ScAl3Ga4S12 (R3) / PET-OMat-S (machine-learned potential) / arithmetic mean of the Voigt and Reuss shear moduli: 32.49 GPa / VRH-averaged elastic modulus E: 86.51 GPa / maximum zone-centre phonon frequency ω_max of the modelled cell: 380.8 1/cm / Poisson's ratio (Voigt–Reuss–Hill average): 0.332 / longitudinal sound velocity vl (polycrystalline): 6.056 km s⁻¹ / aggregate shear-wave velocity VS: 3.040 km s⁻¹